According to optB88-vdW//rev-vdW-DF2, the step in which adsorbed CH3CH2C(O)CHCCCH and adsorbed O react to give adsorbed CH2CH2C(O)CHCCCH and adsorbed OH on Ir(100) (remark: not checked against measurements) has a reaction energy with each species adsorbed separately of -0.35 eV.
According to HSE06 ΔSCF, an O atom (bonded to 1 Si at 1.57 Å and 1 Al at 1.90 Å with an angle of 151°; bonded to the added Si; 0.4 Å into the amorphous Al2O3 from the interface) at a Ga dangling bond (backed by two As and one O) with Si in place of the Ga (charge +2; 0.9 Å into the In0.5Ga0.5As from the interface) in a stack of Al2O3-covered, cation-terminated In0.5Ga0.5As(001) (remark: atoms' shifts narrowly missed their lab check; one small model of the interface; the alloy is an ordered stand-in; includes a wider rearrangement of the stack; the defect has rebonded away from its first site) has a change in the same atom's O 1s binding energy on introducing the defect of 1.24 eV.
At the PBEsol on HSE06 geometries level, W on Hf's site next to Zr on Hf's site in monoclinic HfO2 [P21/c] (charge 0, spin 1, about C1 symmetry, nucleus: Hf with 7 O at 2.04 to 2.25 Å, 3.42 Å from the atom with the most spin) (remark: hardly checked against measurements for such a metal; the isotropic part lacks core polarization) shows a ¹⁷⁷Hf Fermi contact hyperfine interaction of 9.87 MHz and a ¹⁷⁷Hf anisotropic hyperfine parameter b (A∥ = a + 2b) of 0.31 MHz.
According to r²SCAN-D4//ωB97X-D3(BJ), the gas-phase silylation reaction MoO2I2 + SiH2Cl2 → MoO2(SiHCl2)I + HI (remark: not checked against measurements) has an enthalpy of activation at 298 K (singlet pathway, from separated reactants) of 154.5 kJ mol⁻¹.
According to HSE06, substitutional Ga on the Al site neighboring the O vacancy in theta-Al2O3 (charge -1, spin 1/2, on the Al site with 4 O at a mean 1.77 Å and the O site with 3 Al at a mean 1.79 Å, about C1 symmetry, nucleus: Ga with 3 O at 1.91 to 1.99 Å and 1 Al at 2.42 Å, part of the defect, 3.11 Å from the atom with the most spin) has a ⁶⁹Ga quadrupole coupling constant of -48.1 MHz, a quadrupole asymmetry parameter of 0.54, a local spin population from Voronoi analysis of 0.166 electrons, a site-projected net spin of s character (PAW sphere) of 0.093 electrons, a site-projected net spin of p character (PAW sphere) of 0.035 electrons and a d-orbital spin population in the atom's PAW sphere of 0.009 electrons.
According to ωB97M-V/SMD//B3LYP-D4, the aqueous oxidation of the Ge-H bond of Ge(SiH3)3-H (a cluster model of SiGe) by H2O2 with F⁻ (3 further explicit waters, etchant at 1 mol/L, its parts already together, one-step oxidation) (remark: this method missed its lab check; the change with temperature is unreliable; B3LYP-D4 and ωB97M-V disagree, so the saddle may be misplaced; probably too high, as this functional overestimates saddles with a long O-O bond; ωB97M-V's barriers for Ge and SiGe are far above those from measured etch rates) has a Gibbs free energy of activation ΔG‡ at 80 °C for the greatest climb from the reactants or any previously reached minimum of 164.9 kJ mol⁻¹ and a lg(k/s⁻¹) per bond from Eyring theory at 80 °C and c(preassociated etchant) = 1 mol/L of -11.5.
According to r²SCAN-D4/SMD//B3LYP-D4 with 12 explicit outer waters, the aqueous equilibrium [Mn(C6H5O7)(H2O)4]⁻ + H2O ⇌ [Mn(C6H5O7)(OH)(H2O)4]²⁻ + H⁺ (ligand, in any protonation state: citrate) (remark: the same calculation in ωB97M-V/SMD missed its lab check; the method's mean absolute error on like measurements is 2.6 log units) has an ionisation constant pKa at 25 °C of 12.7.
According to r2SCAN, an O vacancy near the interface of orthorhombic HfO2(100) on amorphous SiO2 (0.7 Å into the orthorhombic HfO2 from interface 1, at a site bonded to 2 Hf, Fermi level at the VBM of orthorhombic HfO2, against O2 molecules) (remark: one site in one model; not checked against measurements) has a formation energy for a defect charge of +1 of 2.68 eV and a formation energy for a defect charge of 0 of 6.81 eV.